C (Fd-3m), Co on C's site, charge -1, spin 1, about C3v symmetry | DD-PBE0 on HSE06 geometries | integrated spin density summed over all C sites: 0.79 electrons | integrated spin density summed over all Co sites: 1.21 electrons
4H-SiC, Si-site Ga neighboring C-site O, 4H crystal, complex on hexagonal (h) silicon and cubic (k) carbon sites, Q = 0, electron spin 1/2, roughly C1 geometry | r2SCAN on HSE06 geometries | integrated spin density summed over all C sites: 0.19 electrons | integrated spin density summed over all Ga sites: 0.03 electrons | integrated spin density summed over all O sites: 0.10 electrons | integrated spin density summed over all Si sites: 0.68 electrons